[r2SCAN] As₂BrClSr₄ [#65], P2/m order with 62% unlike pairs: total energy minus that of the P2/m configuration in which 46% of pairs are unlike = 62.14 meV per atom
[r2SCAN] Na2TlInBr4 [P-1] (remark: doubtful: it includes the strain energy of another functional's geometry): total energy minus that of the P2/m configuration in which 46% of pairs are unlike = 22.37 meV per atom
[HSE06] BaMgSr₂Te₄ [#2]: total energy minus that of the P2/m configuration in which 46% of pairs are unlike = -19.50 meV per atom
[MACE-MPA-0 (machine-learned potential)] Sr2HfZrP4 [Cmmm], P2/m order with 62% unlike pairs: total energy minus that of the P2/m configuration in which 46% of pairs are unlike = 356.5 meV per atom
[r2SCAN] InLuSr₂Te₄ [#65], P2/m order with 62% unlike pairs: total energy minus that of the P2/m configuration in which 46% of pairs are unlike = -63.30 meV per atom